With LAK on r²SCAN geometries, we obtain for an O atom (bonded to 1 In, 1 Ga and 1 Zn; 2.64 Å from the defect) at an O vacancy (charge +2; the missing O was bonded to 2 In, 1 Ga and 1 Zn; nearest metals Ga at 2.0 Å, Zn at 2.0 Å, In at 2.2 Å, In at 2.7 Å and In at 2.8 Å) in a-InGaZnO₄ at a low density of 5.53 g/cm³ (remark: such values missed their lab check; a learned potential made the glass) a ¹⁷O quadrupole coupling constant (C_Q) of 5.25 MHz.